DD-r2SCANH gives K2PdF6 (P-3m1) a computed E_g (direct) of 7.351 eV.
DFT (LDA) gives In3AlPAs3 (Cm) (remark: doubtful: the gap is so narrow that the bands may be crossed or inverted) a computed E_g (direct) of 0.124 eV.
HSE12s predicts that SiH3Cl (Pmn21) has a computed E_g (direct) of 6.697 eV.
MS2 predicts that Y2SSe2 (Immm) (using the Sc2SSe2 cell parameters) has a computed E_g (direct) of 1.175 eV.
DD-r2SCANH predicts that MgBe2Zn2Te5 (R3m) has a computed E_g (direct) of 3.201 eV.
DFT (LDA) predicts that Cu2SnBr6 (R-3) (at a pressure of 4 GPa) has a computed E_g (direct) of 0.417 eV.
PBEsol+D3 predicts that Li2TlGaTe4 (I-4) (uniaxially strained by +2% along [001], zero transverse strain) has a computed E_g (direct) of 0.998 eV.
DD-r2SCANH gives Si2C3 (I-4m2) a computed E_g (direct) of 2.821 eV.
HISS predicts that Ru4GeSi3 (R3) (at 2 GPa) has a computed E_g (direct) of 1.058 eV.
DFT-HSE06 predicts that K3PS3 (R3m) has a computed E_g (direct) of 3.876 eV.
MS-PBEl gives Cs3Li2I5 (Imm2) a computed E_g (direct) of 4.477 eV.
DFT-HSE06 gives BaWSe4 (I41/amd) (+2% (001) biaxial strain) a computed E_g (direct) of 1.800 eV.